Within r2SCAN, Mg2PtTe2I4 in P-3m1, trigonal is found to have a conduction-band density of states effective mass of 2.69 m₀, an effective electron mass mn* in the direction of lowest mass of 0.35 m₀, an energy separation to the next conduction band at the CBM of 1.02 eV, a density-of-states mass md* for holes calculated with r2SCAN of 5.08 m₀, a hole effective mass in the lightest direction of 0.77 m₀ and a mh* along the heaviest direction of 26.44 m₀.
Within r2SCAN+rVV10, SrCaGe in Pnma, orthorhombic is found to have a conduction-band density of states effective mass of 0.40 m₀, an effective electron mass mn* in the direction of lowest mass of 0.13 m₀, a m*e along the heaviest axis of 0.82 m₀, an energy separation to the next conduction band at the CBM of 0.79 eV, a DOS effective mass md* for holes of 1.81 m₀ and a hole effective mass in the lightest direction of 0.37 m₀.
Tl4SrSe3 in I4/mcm, tetragonal was studied in r2SCAN+rVV10, where its conduction-band density of states effective mass equals 0.36 m₀, its effective electron mass mn* in the direction of lowest mass equals 0.14 m₀, its m*e along the heaviest axis equals 0.26 m₀, its energy separation to the next conduction band at the CBM equals 0.88 eV, its DOS effective mass md* for holes equals 0.23 m₀ and its hole effective mass in the lightest direction equals 0.12 m₀.
La4MgO6Te in P4/mmm, tetragonal was studied in r2SCAN, where its conduction-band density of states effective mass equals 2.51 m₀, its effective electron mass mn* in the direction of lowest mass equals 1.21 m₀, its energy separation to the next conduction band at the CBM equals 0.96 eV, its DOS effective mass md* for holes equals 5.33 m₀, its hole effective mass in the lightest direction equals 0.47 m₀ and its splitting between the top two valence bands at the VBM equals 1.35 eV.
Within r2SCAN+D4, ordered SiI0.5Br0.5 in P3m1, trigonal is found to have a conduction-band density of states effective mass of 0.32 m₀, a minimum energy separation to the next conduction band for states near the CBM of 1.03 eV, an effective electron mass mn* in the direction of lowest mass of 0.26 m₀, a m*e along the heaviest axis of 0.57 m₀, an energy separation to the next conduction band at the CBM of 1.04 eV and a DOS effective mass md* for holes of 1.84 m₀.
ordered In2Te2Se0.5S0.5 in P1, triclinic was studied in r2SCAN+rVV10, where its conduction-band density of states effective mass equals 0.17 m₀, its effective electron mass mn* in the direction of lowest mass equals 0.16 m₀, its m*e along the heaviest axis equals 0.20 m₀, its energy separation to the next conduction band at the CBM equals 0.20 eV, its DOS effective mass md* for holes equals 0.84 m₀ and its hole effective mass in the lightest direction equals 0.23 m₀.
ThRhBi in F-43m, cubic was studied in r2SCAN+rVV10, where its conduction-band density of states effective mass equals 0.67 m₀, its effective electron mass mn* in the direction of lowest mass equals 0.28 m₀, its m*e along the heaviest axis equals 0.28 m₀, its energy separation to the next conduction band at the CBM equals 0.56 eV, its DOS effective mass md* for holes equals 1.02 m₀ and its hole effective mass in the lightest direction equals 0.34 m₀.
BiTaO4 in P2/c was studied in r2SCAN, where its conduction-band density of states effective mass equals 3.93 m₀, its effective electron mass mn* in the direction of lowest mass equals 1.63 m₀, its m*e along the heaviest axis equals 2.28 m₀, its energy separation to the next conduction band at the CBM equals 0.75 eV, its DOS effective mass md* for holes equals 1.04 m₀ and its hole effective mass in the lightest direction equals 0.56 m₀.